Calculated properties

Formula; Method; Remark; Electronic dielectric constant ε_el; Static dielectric constant ε_0
non-crystalline 43.8SnO2–43.8ZnO–12.4Ga2O3 (mol%); r²SCAN+rVV10; a learned potential made the glass; 4.14; 14.6
non-crystalline 57.1SiO2–14.3Li2O–28.6SrO (mol%); r²SCAN+rVV10; a learned potential made the glass; 2.55; 7.97
amorphous Si39Zr31Ta30 oxide; r²SCAN+rVV10; a learned potential made the glass; 3.45; 11.6
non-crystalline Ge40As17Se43; r²SCAN+rVV10; a learned potential made the glass; 10.8; 17.5
non-crystalline 34.2In2O3–34.9SiO2–30.9SnO2 (mol%); r²SCAN+rVV10; a learned potential made the glass; 3.71; 11.9
non-crystalline 67SiO2–24.9CaO–8.1B2O3 (mol%); r²SCAN+rVV10; a learned potential made the glass; 2.39; 6.36
non-crystalline 82.4SiO2–8.8B2O3–8.8La2O3 (mol%); r²SCAN+rVV10; a learned potential made the glass; 2.49; 6.07
non-crystalline Ge13S49Se27Te11; r²SCAN+rVV10; a learned potential made the glass; 6.35; 8.18
non-crystalline 63ZrO2-29SiO2-8HfO2 (mol%); r²SCAN+rVV10; a learned potential made the glass; 3.93; 16.4
amorphous Zr50Ta19Ti17Al14 oxide; r²SCAN+rVV10; a learned potential made the glass; 4.52; 21.7
non-crystalline Hf0.84Mg0.16O1.315N0.35; r²SCAN+rVV10; a learned potential made the glass; 4.77; 19.8
non-crystalline Al0.49Si0.32Hf0.19O1.276N0.319; r²SCAN+rVV10; a learned potential made the glass; 3.34; 10.5